First-principles data

Q: What does r²SCAN give for Cs2HgSiF6 in Fm-3m, cubic?
A: The formation energy is -3.0 eV/atom.

Q: What does r²SCAN give for Sc3SiSe in P21/m (remark: metallic, and in good metals electrons carry most of the heat)?
A: The bulk over shear modulus is 1.69, the longitudinal sound speed is 5.89 km/s, the transverse sound speed is 3.39 km/s, the mean sound speed is 3.76 km/s, the Debye temperature is 400 K and the minimum lattice thermal conductivity is 0.90 W/(m K).

Task: estimate the r²SCAN result for YCu2Ga3 in P6/mmm, hexagonal.
Answer: mean Bader basin volume (Y) 16.2 Å³, mean Bader basin volume (Cu) 14.6 Å³ and mean Bader basin volume (Ga) 17.1 Å³

Q: What does r2SCAN+U+rVV10 give for LiNi3Cl8 in C2/m, monoclinic?
A: The net magnetic moment is 0.4 μB/atom.

Task: estimate the r²SCAN result for ScFePH in P4/nmm, tetragonal.
Answer: volume 12 Å³/atom

Q: What does r²SCAN give for Ca3Pd2Ag4 in C2/m, monoclinic?
A: The width of hyperbolic range is 0.00 eV and the mean interband ε2 from 800 to 2500 nm is 35.

Q: What does r²SCAN give for Ba2Pd6GaB in R-3m?
A: The resistivity times mean free path along worst axis is 26.3 ×10⁻¹⁶ Ω m².

Q: What does r2SCAN + spin-orbit coupling give for Ag3AuS2 in I4132, cubic?
A: The valence spin splitting is 8 meV, the conduction spin splitting is 0.00 meV and the conduction spin splitting coefficient α is 0.07 eV Å.

Task: estimate the r²SCAN result for Rb3Pr2SmO6 in C2/m.
Answer: electron mass (at 3° from [10−1]) 0.63 m_e and electron mass (across that direction) 0.62 m_e

Q: What does r²SCAN give for Ni24Ir5 in I-43m, cubic?
A: The net magnetic moment is 0.8 μB/atom.

Q: What does r²SCAN give for Hf3Ti2Bi4 in C2/m, monoclinic?
A: The mean Bader charge (Hf) is 1.13 e, the mean Bader charge (Ti) is 0.74 e and the mean Bader charge (Bi) is -1.21 e.

Task: estimate the HSE result for LaO2 in P-1.
Answer: calculated least direct gap 2.47 eV

Q: What does r²SCAN give for La3Ga4Al4 in Immm, orthorhombic?
A: The nearest neighbours (Ga–Al) is 2.49 Å, the nearest neighbours (Ga–Ga) is 2.49 Å, the nearest neighbours (La–Al) is 3.30 Å and the nearest neighbours (La–Ga) is 3.31 Å.

Task: estimate the r²SCAN result for Y3RhSn3Ge2 in P-62m.
Answer: mean Bader charge (Y) 1.62 e, mean Bader charge (Rh) -1.17 e, mean Bader charge (Sn) -0.29 e and mean Bader charge (Ge) -1.41 e

Task: estimate the r²SCAN result for ScIrPtZn in F-43m, cubic.
Answer: interband ε2 (3 eV) 9.6 and interband ε2 (5 eV) 12

Q: What does r²SCAN give for V2NiAl in P4/mmm?
A: The quadrupole coupling size (Ni) is 12.5 MHz, the highest NQR line (Ni) is 6.23 MHz, the field gradient Vzz (Al) is -1.72 ×10²¹ V/m², the field gradient's asymmetry (Al) is 0.00, the quadrupole coupling size (Al) is 6.11 MHz and the highest NQR line (Al) is 1.83 MHz.

Task: estimate the r²SCAN result for CuIr2O6 in P42/mnm, tetragonal.
Answer: elastic constant (C11) 272 GPa, elastic constant (C12) 229 GPa, elastic constant (C13) 182 GPa, elastic constant (C33) 487 GPa, elastic constant (C44) 96.5 GPa and elastic constant (C66) 180 GPa

Q: What does r²SCAN give for Sc8FeGa2 in C2/m?
A: The electrons per atom (filled shells, Sc 3d) is 1.9, the band centre from the Fermi level (filled shells, Sc 3d) is -1.37 eV, the electrons per atom (filled shells, Fe 3d) is 7.0, the band centre from the Fermi level (filled shells, Fe 3d) is -1.65 eV, the electrons per atom (filled shells, Ga 4s) is 1.3 and the band centre from the Fermi level (filled shells, Ga 4s) is -6.60 eV.

Task: estimate the r2SCAN+rVV10 result for Ca3GaAs3 in Cmce, orthorhombic.
Answer: calculated least direct gap 0.70 eV

Q: What does r2SCAN + spin-orbit coupling give for AuGa5Te8 in C2?
A: The valence spin splitting is 15 meV, the valence spin splitting coefficient α is 0.57 eV Å, the conduction spin splitting is 0.00 meV and the conduction spin splitting coefficient α is 0.34 eV Å.

Q: What does r²SCAN give for Y2NiIr in P21/m?
A: The interband ε2 (3 eV) is 12 and the interband ε2 (5 eV) is 6.4.

Task: estimate the r2SCAN+rVV10 result for Ba4PdCu in P2/m, monoclinic.
Answer: resistivity times mean free path along worst axis 35.6 ×10⁻¹⁶ Ω m² and spin polarisation of current 22 %

Task: estimate the r²SCAN result for La5Ga2 in Ibam, orthorhombic.
Answer: permittivity at 633 nm (ε1) -8.0 and permittivity at 633 nm (ε2) 27

Task: estimate the r²SCAN result for Sc2Co3Zn in R-3m.
Answer: interband ε2 (3 eV) 15 and interband ε2 (5 eV) 7.3